Calculated properties

Formula & System & Functional & Mean distance from S to 4 Si neighbours (for the defect's S, 64-site cell, one k-point) [Å] & Net spin moment [μB] \\
\hline
diamond cubic Si & S_Si, charge +2, Td symmetry & DFT (r2SCAN) & 2.432 & 0 \\